Formula	Space group	Functional	Remark	Result	lab value
monoclinic Ag3Au5Sn8	C2/m	DFT (r2SCAN)	-	crystal density 10.16 g/cm3; ⟨d_NN⟩ 2.831 Å; lattice parameter a 14.97 Å; unit-cell parameter b 8.811 Å; c lattice constant 5.593 Å; β (conventional cell) 90.05 deg	-
Ba2Sr2N2FBr	P2/m	hybrid DFT (HSE06)	-	crystal density 4.975 g/cm3; ⟨d_NN⟩ 2.773 Å; lattice parameter a 6.868 Å; unit-cell parameter b 3.960 Å; c lattice constant 14.34 Å; β (conventional cell) 99.28 deg	-
tetragonal Au2CoFe5N2	I4/mmm	DFT (PBEsol)	-	crystal density 11.36 g/cm3; ⟨d_NN⟩ 2.060 Å; lattice parameter a 5.397 Å; c lattice constant 7.632 Å; average nearest-neighbor distance around Co (CN = 2) 1.879 Å; average nearest-neighbor distance around Fe (CN = 2) 1.914 Å	-
rhombohedral CaH2N2Sr3	R-3m	DFT (r2SCAN)	-	crystal density 3.661 g/cm3; ⟨d_NN⟩ 2.576 Å; lattice parameter a 7.492 Å; c lattice constant 18.64 Å; average nearest-neighbor distance around Sr (CN = 6) 2.666 Å; average nearest-neighbor distance around Ca (CN = 6) 2.683 Å	-
orthorhombic ordered Hf1.5Zr1.5In4	Amm2	DFT (r2SCAN)	-	crystal density 8.708 g/cm3; ⟨d_NN⟩ 3.024 Å; lattice parameter a 3.151 Å; unit-cell parameter b 14.42 Å; c lattice constant 14.50 Å; average nearest-neighbor distance around Hf (CN = 10) 3.113 Å	-
triclinic Br5ClLiNaPb2	P1	hybrid DFT (HSE06)	-	crystal density 4.659 g/cm3; ⟨d_NN⟩ 2.797 Å; lattice parameter a 7.396 Å; unit-cell parameter b 7.418 Å; c lattice constant 7.777 Å; average nearest-neighbor distance around Cl (CN = 4) 2.830 Å	-
orthorhombic Ag2Au2BaMg6	Amm2	DFT (r2SCAN)	-	crystal density 6.096 g/cm3; ⟨d_NN⟩ 2.847 Å; lattice parameter a 4.453 Å; unit-cell parameter b 7.948 Å; c lattice constant 13.74 Å; average nearest-neighbor distance around Ag (CN = 8) 2.905 Å	-
Nb10MoW	C2/m	DFT (PBEsol)	-	crystal density 9.784 g/cm3; ⟨d_NN⟩ 2.794 Å; lattice parameter a 13.79 Å; unit-cell parameter b 4.577 Å; c lattice constant 7.951 Å; β (conventional cell) 125.2 deg	-
tetragonal AuPt	P4/mmm	DFT (r2SCAN)	-	crystal density 19.87 g/cm3; ⟨d_NN⟩ 2.818 Å; average nearest-neighbor distance around Pt (CN = 12) 2.852 Å; average nearest-neighbor distance around Au (CN = 12) 2.852 Å	-
CuAgAs2O4	P1	DFT (r2SCAN)	-	crystal density 5.011 g/cm3; ⟨d_NN⟩ 1.848 Å; lattice parameter a 4.564 Å; unit-cell parameter b 5.028 Å; c lattice constant 6.620 Å; average nearest-neighbor distance around Cu (CN = 4) 2.287 Å	-
TiAlBr5Cl	P1	DFT (r2SCAN)	-	crystal density 4.168 g/cm3; ⟨d_NN⟩ 2.472 Å; lattice parameter a 6.344 Å; unit-cell parameter b 6.383 Å; c lattice constant 6.794 Å; average nearest-neighbor distance around Br (CN = 2) 2.554 Å	-
rhombohedral AgCoNbNi3	R3m	DFT (PBEsol)	-	crystal density 9.898 g/cm3; ⟨d_NN⟩ 2.474 Å; lattice parameter a 4.684 Å; c lattice constant 11.54 Å; average nearest-neighbor distance around Co (CN = 6) 2.352 Å; average nearest-neighbor distance around Ni (CN = 6) 2.345 Å	-
Hf3ZrMn2GaSb2	Amm2	DFT (PBEsol)	not the ground state	crystal density 9.777 g/cm3; ⟨d_NN⟩ 2.723 Å; lattice parameter a 3.756 Å; unit-cell parameter b 12.73 Å; c lattice constant 7.460 Å; average nearest-neighbor distance around Zr (CN = 11) 3.105 Å	-
monoclinic B2CaCo4Ga2Sr	C2	DFT (r2SCAN)	-	crystal density 5.825 g/cm3; ⟨d_NN⟩ 2.247 Å; lattice parameter a 5.824 Å; unit-cell parameter b 9.335 Å; c lattice constant 6.212 Å; β (conventional cell) 117.7 deg	-
BaBiSbO4	C2/m	rev-vdW-DF2	-	crystal density 6.221 g/cm3; ⟨d_NN⟩ 2.123 Å; lattice parameter a 19.64 Å; unit-cell parameter b 4.357 Å; c lattice constant 6.705 Å; β (conventional cell) 97.97 deg	-
monoclinic Pb2S2SeSr2Te	Pm	hybrid DFT (HSE06)	-	crystal density 5.919 g/cm3; ⟨d_NN⟩ 3.037 Å; average nearest-neighbor distance around Se (CN = 6) 3.156 Å; average nearest-neighbor distance around Te (CN = 6) 3.218 Å	-
monoclinic PdPt7Zn3	Cm	DFT (r2SCAN)	-	crystal density 16.96 g/cm3; ⟨d_NN⟩ 2.704 Å; lattice parameter a 8.767 Å; unit-cell parameter b 3.845 Å; c lattice constant 10.09 Å; β (conventional cell) 106.1 deg	-
monoclinic Nb4S4SeTe3	Pm	rVV10	-	crystal density 5.815 g/cm3; ⟨d_NN⟩ 2.620 Å; lattice parameter a 6.096 Å; unit-cell parameter b 3.458 Å; c lattice constant 13.19 Å; β (conventional cell) 99.00 deg	-
Mg6Y3ScCo4	Cm	DFT (r2SCAN)	-	crystal density 3.928 g/cm3; ⟨d_NN⟩ 2.699 Å; lattice parameter a 7.347 Å; unit-cell parameter b 7.644 Å; c lattice constant 10.60 Å; β (conventional cell) 100.0 deg	-
trigonal Ba2O6RuSb2Sr	P-3m1	DFT (r2SCAN)	-	crystal density 6.766 g/cm3; ⟨d_NN⟩ 2.227 Å; lattice parameter a 5.753 Å; c lattice constant 6.874 Å; average nearest-neighbor distance around Ba (CN = 6) 2.856 Å; average nearest-neighbor distance around Sr (CN = 6) 2.685 Å	-
monoclinic Hf3Mo4Si4Zr	Pm	DFT (r2SCAN)	-	crystal density 9.388 g/cm3; ⟨d_NN⟩ 2.583 Å; lattice parameter a 6.947 Å; unit-cell parameter b 3.493 Å; c lattice constant 8.184 Å; β (conventional cell) 90.01 deg	-
monoclinic AlGaIn2Se3Te	Pm	r2SCAN+D3(BJ)	-	crystal density 5.021 g/cm3; ⟨d_NN⟩ 2.517 Å; lattice parameter a 6.835 Å; unit-cell parameter b 3.930 Å; c lattice constant 8.809 Å; β (conventional cell) 105.0 deg	-
orthorhombic Bi2MoO6	Aea2	DFT (r2SCAN)	-	crystal density 8.001 g/cm3; ⟨d_NN⟩ 1.974 Å; lattice parameter a 5.566 Å; unit-cell parameter b 16.32 Å; c lattice constant 5.573 Å; average nearest-neighbor distance around Mo (CN = 4) 1.811 Å	Bi2MoO6 (γ, Pca21): density = 8.26 g/cm³ (observed density)
monoclinic BiCaHfO6Sr	Cm	DFT (r2SCAN)	-	crystal density 7.131 g/cm3; ⟨d_NN⟩ 2.153 Å; lattice parameter a 10.06 Å; unit-cell parameter b 5.894 Å; c lattice constant 5.855 Å; β (conventional cell) 124.9 deg	-
triclinic Ag2As5BiSi4	P1	DFT (r2SCAN)	-	crystal density 5.333 g/cm3; ⟨d_NN⟩ 2.410 Å; lattice parameter a 6.939 Å; unit-cell parameter b 6.985 Å; c lattice constant 7.059 Å; average nearest-neighbor distance around As (CN = 4) 2.456 Å	-
tetragonal NO2SrTa	I4cm	hybrid DFT (HSE06)	-	crystal density 7.942 g/cm3; ⟨d_NN⟩ 2.065 Å; lattice parameter a 5.581 Å; c lattice constant 8.447 Å; average nearest-neighbor distance around Ta (CN = 5) 1.987 Å	-
triclinic As3Bi6SbSe4	P1	DFT (PBEsol)	-	crystal density 7.876 g/cm3; ⟨d_NN⟩ 2.779 Å; lattice parameter a 7.576 Å; unit-cell parameter b 8.164 Å; c lattice constant 8.168 Å; average nearest-neighbor distance around Sb (CN = 5) 3.072 Å	-
triclinic ordered Sc2Te1.75Se1.25	P1	hybrid DFT (HSE06)	-	crystal density 4.947 g/cm3; ⟨d_NN⟩ 2.761 Å; lattice parameter a 7.000 Å; unit-cell parameter b 7.006 Å; c lattice constant 12.65 Å; average nearest-neighbor distance around Te (CN = 4) 2.901 Å	-
orthorhombic AsBa4P3Pt8	C222	DFT (r2SCAN)	-	crystal density 8.908 g/cm3; ⟨d_NN⟩ 2.588 Å; lattice parameter a 7.423 Å; unit-cell parameter b 15.42 Å; c lattice constant 7.417 Å; average nearest-neighbor distance around P (CN = 4) 2.300 Å	-
Hf5ZrSn2Ge	Amm2	DFT (r2SCAN)	-	crystal density 11.25 g/cm3; ⟨d_NN⟩ 2.837 Å; lattice parameter a 3.807 Å; unit-cell parameter b 13.16 Å; c lattice constant 7.619 Å; average nearest-neighbor distance around Hf (CN = 11) 3.128 Å	-
Cu2HfSe2S	P21/m	DFT (r2SCAN)	-	crystal density 6.828 g/cm3; ⟨d_NN⟩ 2.348 Å; lattice parameter a 6.177 Å; unit-cell parameter b 3.753 Å; c lattice constant 10.41 Å; β (conventional cell) 92.32 deg	-
monoclinic Ca2Ga4Ge4LaY	C2/m	DFT (r2SCAN)	-	crystal density 5.341 g/cm3; ⟨d_NN⟩ 2.681 Å; lattice parameter a 19.75 Å; unit-cell parameter b 4.140 Å; c lattice constant 7.151 Å; β (conventional cell) 111.1 deg	-